With hybrid DFT (HSE06), we obtain for NpNi2Ge2 [P4/mmm] a theoretical E_gap of 0.00 eV.
Calculations on NiPtGe2 [Pm] ((100)-plane biaxial strain: -2.4%) with DFT (r2SCAN) yield an average volume per atom of 14.6 Å^3/atom.
With DFT (PBEsol), we obtain for Al4Ag [R-3m] (uniaxially strained by -3.6% along [1-100], zero transverse strain) a D(E) averaged from about 0.2 eV below to about 0.2 eV above EF of 0.309 states/eV per atom, a strain energy per atom of 9.257 meV/atom and a uniaxial stress (tension positive) of -5.781 GPa.
With DFT (r2SCAN), we obtain for Co2Fe7 [P-3m1] (+1.5% (0001) biaxial strain, out-of-plane dimension fixed) a magnetic moment of 2.45 Bohr magnetons per atom.
With DFT (r2SCAN), we obtain for CoWF6 [R-3] (on the lattice of CoCrF6) an average nearest-neighbor distance of 1.966 Å and a mean distance between the tungsten site and the 6 closest atoms of 1.962 Å.
Calculations on AlB2-type HfB2 with CHGNet 0.3.0 (machine-learned potential) yield a frequency of the lowest Γ-point optical mode (negative values denote imaginary frequencies) of 231.7 cm-1.
With WC, we obtain for FeCo2Ga [Fm-3m] a D(E) averaged from about 0.2 eV below to about 0.2 eV above EF of 0.279 states/eV per atom, an average Fermi velocity of 6.047 10⁵ m/s, a spin polarization near the Fermi level of 57.23 % and a maximum site-projected spin moment of 2.745 μB.
Calculations on cubic FeBaO3 [Pm-3m] (uniaxially strained by +2.4% along [001], zero transverse strain) with DFT (r2SCAN) yield an average nearest-neighbor distance of 2.143 Å, a shortest O–neighbor distance in the first coordination shell of 1.970 Å and a first-shell O bond distance (max.) of 2.018 Å.
With MACE-MPA-0 (machine-learned potential), we obtain for CuPt6Cr [I4/mmm] an average volume per atom of 14.9 Å^3/atom.
With MACE-MPA-0 (machine-learned potential), we obtain for RuCoCaGe2 [I-4m2] (uniaxially strained by +1.6% along [001]) a strain energy per atom of 1.182 meV/atom and a uniaxial stress (tension positive) of 1.354 GPa.
Calculations on In5Ni [I4/mcm] with DFT-LDA yield a theoretical E_gap of 0.00 eV.
With TM, we obtain for Zn2BeSe2Te [P3m1] ((10-10)-plane biaxial strain: +2.25%) a CBM effective mass of 0.14 m₀.